derived from Eliashberg theory (on r²SCAN's linear response, with PBEsol's spin-orbit correction) predicts that SnSb3 (R-3m) has a depairing critical current density in the clean limit of 0.77 MA/cm². derived from Eliashberg theory (on r²SCAN's linear response, with PBEsol's spin-orbit correction) predicts that W2B (I4/m) has a depairing critical current density in the clean limit of 46.5 MA/cm². derived from Eliashberg theory (on r²SCAN's linear response, with PBEsol's spin-orbit correction) gives Ta5B6 (Cmmm) a depairing critical current density in the clean limit of 0.00 MA/cm². derived from Eliashberg theory (on r²SCAN's linear response, with PBEsol's spin-orbit correction) predicts that LaPdSn3 (I4mm) (spin-orbit: if heavy) has a depairing critical current density in the clean limit of 0.00 MA/cm². derived from Eliashberg theory (on r²SCAN's linear response, with PBEsol's spin-orbit correction) predicts that La5SbTe4 (I4/mmm) has a depairing critical current density in the clean limit of 0.00 MA/cm². derived from Eliashberg theory (on r²SCAN's linear response, with PBEsol's spin-orbit correction) predicts that HfIn (P4/mmm) has a depairing critical current density in the clean limit of 0.00 MA/cm². derived from Eliashberg theory (on r²SCAN's linear response, with PBEsol's spin-orbit correction) gives Y2Ir5P2 (P4/mmm) a depairing critical current density in the clean limit of 0.00 MA/cm².